r²SCAN predicts that GdTiNbN4 (space group I212121) has a density of 6.47 g/cm³, an energy above competing phases of 84 meV/atom and a cohesive energy of 6.34 eV/atom. HSE predicts that BaLu2HfO6 (space group R3) has a theoretical band gap of 6.12 eV. r2SCAN+rVV10 gives ThTe2 (space group #166) a magnetic moment of 0.00 μB/atom. r2SCAN+rVV10 predicts that ScNdRb2Se4 (space group #166) (remark: 4f levels left out) has a theoretical band gap of 1.93 eV. r²SCAN predicts that CeNi5Sn3 (space group Cmcm) has a volume of 17.4 Å³/atom. r2SCAN+rVV10 gives Ag2Na3Te2I (space group #166) a formation energy of -0.81 eV/atom. HSE predicts that CsBeF3 (space group Pnma) has a theoretical least direct gap of 8.74 eV, a density of 3.45 g/cm³ and an energy above competing phases of -11 meV/atom. r2SCAN+U gives CsNiF6 (space group P-1) a density of 3.93 g/cm³.